Simulation summary

HSE06 + transition-state theory with r2SCAN prefactors run on missing oxygen atom in an amorphous InGaZnO₄ network quenched at 3 K/ps, 168-atom supercell, sample 4 (remark: a learned potential made the glass; not checked against measurements) finished: log10 of the defect diffusion coefficient in cm²/s at 300 °C, with the Fermi level at the CBM and trapping at charge 0 = -19.0
r2SCAN + transition-state theory run on V_O in amorphous In-Ga-Zn-O (In:Ga:Zn = 3:1:2 at. ratio), 168-atom supercell, sample 4 (remark: a learned potential made the glass; not checked against measurements; corrected for the glass's own relaxation) finished: log10 of the defect diffusion coefficient in cm²/s at 100 °C, with the Fermi level at the CBM and trapping at charge 0 = -21.3, log10 of the defect diffusion coefficient in cm²/s at 200 °C, with the Fermi level at the CBM and trapping at charge 0 = -16.8, log10 of the defect diffusion coefficient in cm²/s at 300 °C, with the Fermi level at the CBM and trapping at charge 0 = -13.9, log10 of the defect diffusion coefficient in cm²/s at 400 °C, with the Fermi level at the CBM and trapping at charge 0 = -11.9
DD-PBE0 + transition-state theory with r2SCAN prefactors run on amorphous gallium zinc oxide (Ga:Zn = 1:1 in atomic ratio) with interstitial hydrogen, 162-atom supercell, sample 4 (remark: a learned potential made the glass; the activation energy is too high, to judge by measurements) finished: log10 of the defect diffusion coefficient in cm²/s at 100 °C, with the Fermi level at the CBM and trapping at charge -1 = -27.4, log10 of the defect diffusion coefficient in cm²/s at 200 °C, with the Fermi level at the CBM and trapping at charge -1 = -21.8, log10 of the defect diffusion coefficient in cm²/s at 300 °C, with the Fermi level at the CBM and trapping at charge -1 = -18.2, log10 of the defect diffusion coefficient in cm²/s at 400 °C, with the Fermi level at the CBM and trapping at charge -1 = -15.7
HSE06 + transition-state theory with r2SCAN prefactors run on V_O in amorphous In-Ga-Zn-O (In:Ga:Zn = 1:4:1 at. ratio), 174-atom supercell, sample 3 (remark: a learned potential made the glass; not checked against measurements) finished: log₁₀(D / cm² s⁻¹) in charge state +2 at 100 °C = -21.4, log₁₀(D / cm² s⁻¹) in charge state +2 at 200 °C = -17.1, log₁₀(D / cm² s⁻¹) in charge state +2 at 300 °C = -14.2, log₁₀(D / cm² s⁻¹) in charge state +2 at 400 °C = -12.1
HSE06 (relaxed in HSE06) + transition-state theory with r2SCAN prefactors run on amorphous gallium zinc oxide (Ga:Zn = 2:1 in atomic ratio) with interstitial hydrogen, averaged over samples (remark: a learned potential made the glass; the activation energy is too high, to judge by measurements) finished: log10 of the defect diffusion coefficient in cm²/s at 100 °C, with the Fermi level at the CBM and trapping at charge -1 = -19.2, log10 of the defect diffusion coefficient in cm²/s at 200 °C, with the Fermi level at the CBM and trapping at charge -1 = -15.4, log10 of the defect diffusion coefficient in cm²/s at 300 °C, with the Fermi level at the CBM and trapping at charge -1 = -12.9, log10 of the defect diffusion coefficient in cm²/s at 400 °C, with the Fermi level at the CBM and trapping at charge -1 = -11.2
DD-PBE0 + transition-state theory with r2SCAN prefactors run on amorphous indium gallium oxide (In:Ga = 3:1 in atomic ratio) with interstitial hydrogen, 180-atom supercell, sample 2 (remark: a learned potential made the glass; the activation energy is too high, to judge by measurements) finished: log₁₀(D / cm² s⁻¹) in charge state +1 at 100 °C = -18.1, log₁₀(D / cm² s⁻¹) in charge state +1 at 200 °C = -14.6, log₁₀(D / cm² s⁻¹) in charge state +1 at 300 °C = -12.4, log₁₀(D / cm² s⁻¹) in charge state +1 at 400 °C = -10.9